Calculations on adsorbed H2S on the hydroxylated (001) surface of monoclinic ZrO2, with 7.5 bridging OH groups per nm² (adsorbed as the whole molecule, 0.93 per square nanometre) with HSE06-D3//r²SCAN+rVV10 (remark: not checked against measurements) yield an adsorption energy E_ads (negative = exothermic) of -0.61 eV.
With optB88-vdW//rev-vdW-DF2, we obtain for CH3CHCH2 on the (110) surface of tungsten (remark: the same calculation in rev-vdW-DF2 missed its lab check) an E_ads (negative if bound) of -1.68 eV and a formation energy (reference species: CH4(g), H2(g)) of 1.12 eV.
With r²SCAN+rVV10, we obtain for TaI5 adsorbed on hydroxylated α-cristobalite SiO2(101) with 4.9 single Si–OH groups per nm² (adsorbed as the whole molecule, 0.61 per square nanometre) (remark: this method missed its lab check) an adsorption energy E_ads (negative = exothermic) of -1.13 eV.
With optB88-vdW//rev-vdW-DF2, we obtain for H2O on the (0001) surface of ruthenium (remark: the same calculation in rev-vdW-DF2 missed its lab check) an E_ads (negative if bound) of -0.61 eV.
Calculations on CH3CH2NHCH3 on the (111) surface of iridium with RPBE//rev-vdW-DF2 (remark: the same calculation in rev-vdW-DF2 missed its lab check) yield an E_ads (negative if bound) of -0.37 eV and a formation energy w.r.t. CH4(g) + NH3(g) + H2(g) of 2.53 eV.
With r²SCAN+rVV10, we obtain for RuCp2 adsorbed on bare In0.5Ga0.5As(110) (adsorbed as the whole molecule, 0.69 per square nanometre) (remark: this method missed its lab check; the alloy is an ordered stand-in) an adsorption energy E_ads (negative = exothermic) of -0.79 eV.
With RPBE, we obtain for PH3 adsorbate on the clean (100) surface of copper (adsorbed as the whole molecule, 0.99 per square nanometre) (remark: the same calculation in r2SCAN+rVV10 missed its lab check) an adsorption energy E_ads (negative = exothermic) of -0.40 eV.
Calculations on H2 adsorbate on the clean (111) surface of rhodium (adsorbed as the whole molecule, 1.01 per square nanometre) with RPBE (remark: the same calculation in r2SCAN+rVV10 missed its lab check; partly dissociated, with a bond stretched by over 18%; at best metastable, as a reacted form is lower in r2SCAN+rVV10) yield an adsorption energy E_ads (negative = exothermic) of -0.25 eV.
With RPBE-D3//r²SCAN+rVV10, we obtain for H2O on fluorinated cubic bixbyite Y2O3(111) with F_br at 3.1 nm⁻² (adsorbed as the whole molecule, 0.52 per square nanometre) (remark: not checked against measurements) an adsorption energy E_ads (negative = exothermic) of -0.94 eV.
With RPA@PBEsol//r²SCAN+rVV10, we obtain for SiCl4 adsorbed on the clean p(2×2) Si0.5Ge0.5(100) surface with buckled dimers (adsorbed as the whole molecule, 0.82 per square nanometre) (remark: not checked against measurements; one random arrangement of the alloy; at best metastable, as a reacted form is lower in r2SCAN+rVV10) an adsorption energy E_ads (negative = exothermic) of -0.38 eV.
With ωB97M-V//r²SCAN+rVV10, we obtain for O2 adsorbate on non-crystalline HfO2 with an areal density of 6.7 OH groups per nm² (adsorbed as the whole molecule, 0.84 per square nanometre) (remark: not checked against measurements; one small patch, and a learned potential made the glass) an adsorption energy E_ads (negative = exothermic) of -0.27 eV.
With HSE06-D3//r²SCAN+rVV10, we obtain for pyridine adsorbed on bare amorphous InGaZnO4 (adsorbed as the whole molecule, 0.86 per square nanometre) (remark: not checked against measurements; one small patch, and a learned potential made the glass) an adsorption energy E_ads (negative = exothermic) of -1.93 eV.